formula & symmetry & functional & result \\
\hline
LaRhSn3 & I4mm & PBEsol+DMFT & largest long-lived d-shell local moment in the paramagnetic state 0.052 μB; max. instantaneous d moment 1.124 μB; quasiparticle mass renormalisation 1.023 \\
tetragonal YRh$_2$NiB & P4/mmm, no. 123 & PBEsol+DMFT & largest long-lived d-shell local moment in the paramagnetic state 0.017 μB; max. instantaneous d moment 1.194 μB \\